Compound & Case & Method & Remark & Elastic constant C44 [GPa] & Elastic constant C55 [GPa] & Elastic constant C66 [GPa] \\
\hline
polar orthorhombic (Pca21) ZrO2 with Er on 6.25% of the cation sites and compensating vacancies on 1.56% of the O sites & (111) film at +2% biaxial strain, one quasi-random Zr30Er2O63 cell, single domain, axis 1 the long one and 3 along the polarization as counted from fluorite & DFT (LDA) & not checked against measurements & 74 & 60 & 94 \\
polar orthorhombic (Pca21) HfO2 & (001) film at -2% biaxial strain, single domain, axis 1 the long one and 3 along the polarization as counted from fluorite & DFT (LDA) & not checked against measurements & 100 & 113 & 162 \\
polar orthorhombic ZrO2 (space group 29) with cation-site Er at 6.25% and compensating O vacancies on 1.56% of the O sublattice & stress-free, one quasi-random Zr30Er2O63 cell, single domain, axis 1 the long one and 3 along the polarization as counted from fluorite & hybrid DFT (HSE06) & not checked against measurements & 83 & 70 & 107 \\
polar orthorhombic ZrO2 (space group 29) with cation-site Fe at 6.25% and compensating O vacancies on 1.56% of the O sublattice & stress-free, one quasi-random Zr30Fe2O63 cell, single domain, axis 1 the long one and 3 along the polarization as counted from fluorite & DFT (LDA) & not checked against measurements & 73 & 75 & 110 \\
La,F-codoped polar orthorhombic ZrO2 (Pca2₁) with La on 6.25% of cation sites and F on 3.12% of anion sites & stress-free, one quasi-random Zr30La2O62F2 cell, single domain, axis 1 the long one and 3 along the polarization as counted from fluorite & DFT (PBEsol) & not checked against measurements & 76 & 72 & 105 \\
polar orthorhombic ZrO2 (space group 29) with cation-site Mg at 3.12% and compensating O vacancies on 1.56% of the O sublattice & (001) film at +1% biaxial strain, one quasi-random Zr31MgO63 cell, single domain, axis 1 the long one and 3 along the polarization as counted from fluorite & DFT (LDA) & not checked against measurements & 79 & 78 & 110 \\
polar orthorhombic HfO2 (space group 29) with cation-site Al at 12.5% and compensating O vacancies on 3.12% of the O sublattice & (001) film at 0% biaxial strain, one quasi-random Hf28Al4O62 cell, single domain, axis 1 the long one and 3 along the polarization as counted from fluorite & DFT (PBEsol) & not checked against measurements; a more distorted form of the stress-free polar phase is lower & 79 & 45 & 95 \\
Zr-doped polar orthorhombic (Pca2_1) HfO2 with Zr on 50% of cation sites, the dopants filling adjacent cation planes normal to the polar phase's c axis in turn & stress-free, Hf16Zr16O64 cell, single domain, axis 1 the long one and 3 along the polarization as counted from fluorite & DFT (LDA) & not checked against measurements & 92 & 98 & 138 \\
polar orthorhombic ZrO2 (space group 29) with cation-site Y at 6.25% and compensating O vacancies on 1.56% of the O sublattice & (111) film at 0% biaxial strain, one quasi-random Zr30Y2O63 cell, single domain, axis 1 the long one and 3 along the polarization as counted from fluorite & DFT (PBEsol) & not checked against measurements & 76 & 72 & 106 \\
Pca2₁ Hf0.5Zr0.5O2 & (111) film at +2% biaxial strain, one quasi-random Hf16Zr16O64 cell, single domain, axis 1 the long one and 3 along the polarization as counted from fluorite & DFT (PBEsol) & not checked against measurements & 80 & 70 & 110 \\
polar orthorhombic ZrO2 (space group 29) with cation-site Zn at 3.12% and compensating O vacancies on 1.56% of the O sublattice & stress-free, one quasi-random Zr31ZnO63 cell, single domain, axis 1 the long one and 3 along the polarization as counted from fluorite & DFT (PBEsol) & not checked against measurements & 74 & 75 & 108 \\
polar orthorhombic HfO2 (space group 29) with cation-site Al at 6.25% and compensating O vacancies on 1.56% of the O sublattice & (001) film at +2% biaxial strain, one quasi-random Hf30Al2O63 cell, single domain, axis 1 the long one and 3 along the polarization as counted from fluorite & DFT (PBEsol) & not checked against measurements & 73 & 38 & 81 \\
polar orthorhombic Hf0.5Zr0.5O2 (space group 29) with cation-site Mn at 6.25% and compensating O vacancies on 3.12% of the O sublattice & stress-free, one quasi-random Hf15Zr15Mn2O62 cell, single domain, axis 1 the long one and 3 along the polarization as counted from fluorite & r2SCAN+rVV10 & not checked against measurements & 80 & 78 & 111 \\
V,N-codoped polar orthorhombic HfO2 (Pca2₁) with V on 6.25% of cation sites and N on 3.12% of anion sites & stress-free, one quasi-random Hf30V2O62N2 cell, single domain, axis 1 the long one and 3 along the polarization as counted from fluorite & hybrid DFT (HSE06) & not checked against measurements & 91 & 74 & 119 \\
Hf0.5Zr0.5O2:(La,P) in the polar Pca2₁ phase, on 6.25% and 6.25% of cation sites respectively & stress-free, one quasi-random Hf14Zr14La2P2O64 cell, single domain, axis 1 the long one and 3 along the polarization as counted from fluorite & DFT (LDA) & not checked against measurements; the polar phase is strongly distorted; a more distorted form of the stress-free polar phase is lower & 67 & 32 & 69 \\
HfO2 in the polar orthorhombic Pca2_1 structure with Al replacing 6.25% and Si replacing 3.12% of the cations, charge-balanced by vacancies on 1.56% of the O sites & stress-free, one quasi-random Hf29Al2SiO63 cell, single domain, axis 1 the long one and 3 along the polarization as counted from fluorite & hybrid DFT (HSE06) & not checked against measurements; the polar phase is strongly distorted & 78 & 14 & 86 \\
polar orthorhombic ZrO2 (space group 29) with cation-site Y at 18.8% and compensating O vacancies on 4.69% of the O sublattice & stress-free, one quasi-random Zr26Y6O61 cell, single domain, axis 1 the long one and 3 along the polarization as counted from fluorite & DFT (r2SCAN) & not checked against measurements; the polar phase is strongly distorted; a more distorted form of the stress-free polar phase is lower & 63 & 53 & 73 \\
ZrO2 in the polar orthorhombic Pca2_1 structure with Ga replacing 3.12% and Sc replacing 3.12% of the cations, charge-balanced by vacancies on 1.56% of the O sites & stress-free, one quasi-random Zr30GaScO63 cell, single domain, axis 1 the long one and 3 along the polarization as counted from fluorite & DFT (LDA) & not checked against measurements & 74 & 76 & 114 \\
polar Pca2₁ Hf0.5Zr0.5O2 with anion-site N at 6.25% and charge-compensating O vacancies at 3.12% of the O sites & stress-free, one quasi-random Hf16Zr16O58N4 cell, single domain, axis 1 the long one and 3 along the polarization as counted from fluorite & DFT (LDA) & not checked against measurements; the polar phase is strongly distorted & 69 & 75 & 102 \\
Pca2₁ Hf0.75Zr0.25O2 & stress-free, one quasi-random Hf24Zr8O64 cell, single domain, axis 1 the long one and 3 along the polarization as counted from fluorite & r2SCAN+rVV10 & not checked against measurements & 96 & 98 & 139 \\
polar orthorhombic ZrO2 (space group 29) with cation-site Ga at 6.25% and compensating O vacancies on 1.56% of the O sublattice & (001) film at -2% biaxial strain, one quasi-random Zr30Ga2O63 cell, single domain, axis 1 the long one and 3 along the polarization as counted from fluorite & r2SCAN+rVV10 & not checked against measurements & 74 & 74 & 119 \\
HfO2 in the polar orthorhombic Pca2_1 structure with Al replacing 12.5% and Si replacing 6.25% of the cations, charge-balanced by vacancies on 3.12% of the O sites & stress-free, one quasi-random Hf26Al4Si2O62 cell, single domain, axis 1 the long one and 3 along the polarization as counted from fluorite & DFT (r2SCAN) & not checked against measurements & 72 & 40 & 82 \\
polar orthorhombic (Pca21) HfO2 with W on 12.5% of the cation sites and compensating vacancies on 6.25% of the cation sites & stress-free, one quasi-random Hf26W4O64 cell, single domain, axis 1 the long one and 3 along the polarization as counted from fluorite & DFT (PBEsol) & not checked against measurements & 66 & 48 & 94 \\
polar orthorhombic Hf0.5Zr0.5O2 (space group 29) with cation-site Sm at 12.5% and compensating O vacancies on 3.12% of the O sublattice & stress-free, one quasi-random Hf14Zr14Sm4O62 cell, single domain, axis 1 the long one and 3 along the polarization as counted from fluorite & r2SCAN+rVV10 & not checked against measurements; the polar phase is strongly distorted & 69 & 66 & 81 \\